DFT results

compound; space group; case; method; remark; result
Zn2Pt3V; -; (110)-cut slab, ~8 Å thick ({110} of the parent tetragonal lattice); hybrid DFT (HSE06); -; calculated band gap 0.0 eV
Co2Mo (001); No. 63; film thickness 4.1 Å; hybrid DFT (HSE06); -; calculated band gap 0.0 eV
BiZnCu (110); No. 216; film thickness 6.6 Å; PET-OMat-S (machine-learned potential); -; γ_surf 0.4 J/m²
In2TaTi3C2; No. 156; W_Ta center, 1 of 4 replaced; optB86b-vdW; doubtful: it includes the strain energy of another functional's geometry; substitutional energy 0.9 eV
HgCd2O3 (010); No. 44; film thickness 21.7 Å; hybrid DFT (HSE06); -; ionization energy 6.3 eV
LiPoO2Br (001); No. 11; film thickness 7.2 Å; SG4; -; ionization energy 5.7 eV
Ba4PbTe5; I4/mmm; -; hybrid DFT (HSE06); -; V/N 42 A^3/atom
SnZn5Ca6; No. 71; C_i[0] center, 24-atom cell, chemical potentials of the pure elements; PET-MAD-S 1.6 (machine-learned potential); -; formation enthalpy 1.0 eV
Pb3La5Se; No. 193; C_i[0] center, 36-atom cell, chemical potentials of the pure elements; DFT-PBEsol; -; formation enthalpy 1.5 eV
K2NaCrF6; Fm-3m; (110) surface, 8.8 Å film; DFT (r2SCAN); -; CBM depth below vacuum 2.4 eV
Hf5YN6; No. 12; N_i[0] center, supercell of 36 atoms; optB88-vdW; -; mean density of states in a window of roughly ±0.4 eV centred on E_F 0.235 states/eV per atom
CoLaC; No. 131; C_i[0] center, 24-atom cell, chemical potentials of the pure elements; SevenNet-0 (machine-learned potential); -; formation enthalpy 0.1 eV
YLa2Mg (110); No. 99; film thickness 10.4 Å; SevenNet-0 (machine-learned potential); -; γ_surf 0.5 J/m²
Al5Pd6 (001); No. 71; film thickness 12.9 Å; r2SCAN+rVV10+SOC; -; work function Φ 4.9 eV
Mo4Ti4C3N5; No. 156; -; rVV10; -; mean density of states in a window of roughly ±0.4 eV centred on E_F 0.519 states/eV per atom
Cu4Pt2La3; No. 12; -; BEEF-vdW; -; enthalpy of formation -0.6 eV atom⁻¹
HfSr4O6; No. 167; V_Sr[0] center (8-fold site), supercell of 44 atoms; hybrid DFT (HSE06); -; "calculated widest gap in the density of states around E_F 4.057 eV; calculated energy of the lowest unoccupied state relative to the highest occupied state 0.752 eV; total magnetic moment per cell 2 μB; maximum spin magnetic moment on a single atom 0.679 μB"
Zn3LaCa2 (101); No. 123; film thickness 10.3 Å; DFT-PBEsol; -; mean density of states in a window of roughly ±0.2 eV centred on E_F 0.891 states/eV per atom
HgK2SiTe4; No. 121; -; DFT-PBEsol; -; "calculated widest gap in the density of states around E_F 0.666 eV; calculated energy of the lowest unoccupied state relative to the highest occupied state 0.666 eV"
AgPd14Mn; No. 123; B_i[0] center, supercell of 32 atoms; HISS; doubtful; total magnetic moment per cell 15.87 μB
ScHfPd6; P63/mmc; neutral Pd vacancy (site 1 of 2), 32-atom cell, from the pure elements; r2SCAN+SOC; doubtful: it includes the strain energy of another functional's geometry; formation enthalpy 1.9 eV
ThBaK2S4; No. 10; Nb_Th center, 1 of 4 replaced; DFT (r2SCAN); -; "calculated widest gap in the density of states around E_F 1.054 eV; calculated energy of the lowest unoccupied state relative to the highest occupied state 0.956 eV"
Pd2Si; No. 157; Cd_Pd center (11-fold site), 1 of 18 replaced; DFT (r2SCAN); -; "a 6.523 angstrom; c-axis lattice parameter 3.482 angstrom; ⟨d⟩ from the doped site to its 11 NNs 2.837 angstrom; relative change in volume per atom 1.386 %"
CaPtGa; P-6m2; neutral Ca vacancy, 36-atom cell; hybrid DFT (HSE06); -; mean density of states in a window of roughly ±0.4 eV centred on E_F 0.446 states/eV per atom